First-principles data

We ran detailed balance with unit sticking on r2SCAN+rVV10//rev-vdW-DF2 on CO2 adsorbed on Sc/Si-terminated ScSi(010) (axes c < a < b) (remark: the same calculation in rev-vdW-DF2 missed its lab check on binding energies; the program warned about an electronic state) and found that its log10 of the desorption rate constant in s⁻¹ (200 °C) is -9.4, its log10 of the desorption rate constant in s⁻¹ (300 °C) is -4.8 and its log10 of the desorption rate constant in s⁻¹ (400 °C) is -1.7. We ran HSE06 on r2SCAN geometries on an O atom (neighbours Zn at 1.96 Å (which has 4 O), Zn at 1.98 Å (4 O), Zn at 1.99 Å (3 O), Zn at 2.09 Å (4 O); 3.19 Å from the defect) at an O vacancy holding one H (charge 0; as H on metal; the missing O was bonded to 5 Zn; nearest metals Zn at 2.0 Å, Zn at 2.2 Å, Zn at 2.2 Å, Zn at 2.4 Å and Zn at 2.4 Å) in amorphous Ga-Zn oxide (Ga:Zn = 1:5) (remark: not checked against measurements; a learned potential made the glass; it may ionize in a larger cell; this form is never the stable one in HSE06) and found that its isotropic ¹⁷O hyperfine coupling is -44.9 MHz, its principal ¹⁷O hyperfine value (smallest in size) is -39.4 MHz, its principal ¹⁷O hyperfine value (middle in size) is -39.6 MHz and its principal ¹⁷O hyperfine value (largest in size) is -55.6 MHz. We ran r2SCAN+rVV10 on a single Ru adatom on a MoSe<sub>2</sub> monolayer (prior to any reaction with the substrate) (remark: this method missed its lab check) and found that its binding energy against the free atom (positive if bound) is 2.46 eV. We ran LAK on r2SCAN geometries on an O atom (bonded to 1 In and 2 Ga; 2.71 Å from the defect) at an O vacancy holding one H (charge +1; as H on metal; the missing O was bonded to 2 In and 1 Ga; nearest metals Ga at 1.7 Å, In at 2.1 Å, In at 3.3 Å, In at 3.5 Å and Ga at 3.6 Å) in amorphous mixed oxide of indium, gallium and zinc in the atomic proportions 2:3:1 (remark: such values missed their lab check; a learned potential made the glass) and found that its quadrupole coupling C_Q of ¹⁷O is 4.79 MHz. We ran B2GP-PLYP-D3(BJ)//ωB97X-D3(BJ) on PF<sub>3</sub>⁻ formation from gaseous Mo(PF<sub>3</sub>)<sub>4</sub> by electron-induced ion-pair dissociation, leaving Mo(PF<sub>3</sub>)<sub>3</sub>⁺ (remark: not checked against measurements) and found that its thermochemical threshold energy at 0 K is 10.32 eV. We ran r2SCAN+rVV10//rev-vdW-DF2 on CH<sub>3</sub>C(O)CHC(CH<sub>2</sub>)O ligand transfer from adsorbed Rh(CH<sub>3</sub>C(O)CHC(CH<sub>2</sub>)O)(acac) to the Rh(211) surface leaving adsorbed Rh(acac) (acac: acetylacetonate) (remark: this method puts whole depositions too far uphill; the slab's lower magnetic state isn't used) and found that its reaction energy (each species adsorbed separately) is -0.20 eV. When an O atom (bonded to 1 Si at 1.66 Å and 1 P at 1.66 Å with an angle of 152°; bonded to the added P; 0.1 Å into the Si0.75Ge0.25 from the Si0.75Ge0.25/SiO2 interface at the channel's upper face) at a Si dangling bond (backed by one Ge, one O and one Si) with P in place of the Si (charge 0; 0.5 Å into the Si0.75Ge0.25 from the Si0.75Ge0.25/SiO2 interface at the channel's upper face) in a stack of HfO2/SiO2 on Si0.75Ge0.25(001) strained to Si is calculated with HSE06 (remark: one small model of the interface; the alloy is an ordered stand-in), the intrinsic-atomic-orbital (IAO) charge of O (ground state) is -0.85 e. We ran HSE06 ΔSCF on r2SCAN+rVV10 geometries on a Cl atom (bonded to Si, and to Mg of the surface; one of 4 alike) of intact adsorbed SiCl4 on MgO(100) (clean surface) (0.71 nm⁻² coverage) (remark: its lab check passed, but had no case like this; a bond of the surface opens) and found that its core-level Cl 2p3/2 binding energy (from the vacuum level of the adsorbate-free surface, calibrated to one measured line) is 203.83 eV. When the SnHBr<sub>2</sub> + Br⁻ channel of DEA to gaseous SnHBr<sub>3</sub> is calculated with r2SCAN-D4//ωB97X-D3(BJ) (remark: not checked against measurements), the thermochemical threshold energy at 0 K is -0.22 eV. When the reaction Si-C + H2 → Si-H + H-C of one molecule with one Si-C bond in hydrogenated amorphous silicon-carbon alloy (a-SiC:H) with 42 at.% H (model composition Si<sub>40</sub>C<sub>44</sub>H<sub>60</sub>) (at one typical 1.88 Å bond of the attacked SiC4 unit, leaving-group C attached to 2 H and 2 Si, its other bonds at 107°, 108° and 111° to this one) is calculated with r2SCAN+rVV10 (remark: the glass is a bond-switching model; other bonds change too), the zero-point correction to the transition-state energy (relative to the free gas and the empty glass) is 0.12 eV. We ran harmonic transition-state theory on r2SCAN+rVV10//rev-vdW-DF2 on the reaction Ru(C2H5)Cp(CO)* → RuCp(CO)* + C2H5* on Ru(10-11) (remark: the same calculation in rev-vdW-DF2 missed its lab check on barriers; the barrier may be far too high, as the path may not begin at the reactant's lowest pose; the path may not begin at the reactant's pose) and found that its log10 of the backward rate constant in s⁻¹ (300 °C, per site at unit coverages) is -0.2. When H interstitial in amorphous Ga-Zn-O (Ga:Zn = 5:1) (site-averaged) is calculated with HSE06 (relaxed in HSE06) (remark: a learned potential made the glass; not checked against measurements; the RPA puts such levels lower in energy; some of its traps are shallow in r2SCAN, and may ionise in a larger cell), the transition level below conduction band (+1/-1) is -0.16 eV and the transition level below conduction band (+1/-1, after any downhill hop at each charge) is -0.15 eV. We ran ωB97M-V//ωB97X-D3(BJ) on gaseous Sb(OEt) (name: ethoxoantimony) and found that its Sb 5p share of the orbital emptied by vertical ionization is 83 %, its O 2p share of the orbital emptied by vertical ionization is 14 % and its root-mean-square radius of the orbital emptied by vertical ionization is 1.8 Å. We ran r2SCAN+rVV10 on tetragonal HfO<sub>2</sub> (P42/nmc) whose cation sites are 12.5% Gd and 6.25% Ti and whose O sites are 3.12% vacant for charge compensation (relaxed lattice parameters and positions (zero stress), one Hf<sub>26</sub>Gd<sub>4</sub>Ti<sub>2</sub>O<sub>62</sub> SQS, no configurational averaging) (remark: not checked against measurements; the tetragonal cell is distorted, and is tetragonal only on average; nearer to cubic than to tetragonal) and found that its shortest edge of the pseudocubic cell is 5.103 Å, its middle edge of the pseudocubic cell is 5.114 Å and its longest edge of the pseudocubic cell is 5.130 Å. When the band of the antisymmetric Sn-H stretch of SnH3 bonded to Si (one mode per cell) at the reacting site after the step SnH4(g) → SnH3* + H* (at the two atoms of one dimer (bare Si and bare Si)) on bare silicon (001) surface with a 2×1 reconstruction (in-plane cell area of 2.4 nm²) is calculated with rev-vdW-DF2 (remark: the product may have lower forms), the harmonic wavenumber is 1847 cm-1. We ran r2SCAN on rescaled PBEsol geometries on a freestanding NW (wire axis ∥ [100], D = 0.48 nm) of Co in Fm-3m (periodic cell containing 6 atoms) and found that its density of states at the Fermi level is 0.802 states/(eV atom).